compound & case & theory & remark & O 1s core-level shift (CLS) from the mean O binding energy in the pristine film [eV] \\
\hline
non-crystalline Ga-Zn oxide of metal composition Ga:Zn = 2:1 & O atom (neighbours Ga at 1.84 Å (which has 4 O), Ga at 1.87 Å (4 O), Ga at 1.95 Å (5 O)), sample 4, generated by quenching, no defect introduced & r2SCAN ΔSCF & not checked against measurements; a learned potential made the glass & 0.22 \\